Calculated properties

Formula, Symmetry, Case, Method, Result
orthorhombic ordered Hf0.75Zr0.25C, "Cmmm, no. 65", -1.5% uniaxial strain along [100], PBEsol, lattice parameter a 6.439 angstrom; lattice constant b 9.264 angstrom; lattice parameter c 3.282 angstrom; crystal density 11.45 g/cm^3; mean NN distance 2.296 angstrom; minimum first-shell coordination distance d_min of Hf 2.288 angstrom
monoclinic Si2CO6, "C2, no. 5", +1% uniaxial strain along [010], PBE, cell volume per atom 11 Å3/atom
orthorhombic SrZnF4, "Cmc21, no. 36", -, PET-MAD-S 1.6 (machine-learned potential), formation energy -3.4 eV atom⁻¹
MoTiS4, Cmmm, -, PET-OMAD-S (machine-learned potential), formation energy -0.9 eV atom⁻¹
Chevrel-phase LiMo6Se8, "R-3, no. 148", "+3% uniaxial strain along [1-100], other dimensions held", PBEsol, strain energy 3.418 meV per atom; uniaxial stress (tension positive) 1.827 GPa
rhombohedral Ru2Cu3, "R-3m, no. 166", -, PBEsol, crystal density 10.46 g/cm^3; mean NN distance 2.531 angstrom; lattice parameter a 2.628 angstrom; lattice parameter c 31.26 angstrom; average distance from the Ru site to its 12 nearest neighbors 2.619 angstrom
hexagonal VTaSe4, "P-6m2, no. 187", spins alternating (0001) planes, vdW-DF-cx, magnetic moment per atom 0.0 μB per atom
orthorhombic SiCN2H5BrCl2, "Pmm2, no. 25", at 0.5 GPa, rev-vdW-DF2, me* 0.31 m₀
tetragonal Ba2TiSnO6, "P4/mmm, no. 123", +4.5% uniaxial strain along [110], PBE, directionally averaged hole effective mass (harmonic mean) 1.154 m₀
orthorhombic In3GaAs3P, "Amm2, no. 38", -, r2SCAN+D3(BJ)-ATM, cell volume per atom 26 Å3/atom
Hf3SSe5, P3m1, -, PBE0, computed lowest direct band-gap energy E_dir 2.706 eV
cubic TaRu2Ag, "Fm-3m, no. 225", at 5 GPa, PBEsol, computed energy band gap 0.0 eV
orthorhombic ordered ZnS0.5Se0.5, "Pmc21, no. 26", -, PBEsol, formation energy -0.7 eV atom⁻¹
GeSb2S4, -, 2D form, LDA, average two-dimensional elastic modulus E2D 101.2 N/m
GaAl2P2As, P3m1, -, PBEsol, me* 0.33 m₀
tetragonal Hg3SeTe2, "I-4m2, no. 119", -, LDA, cell volume per atom 32 Å3/atom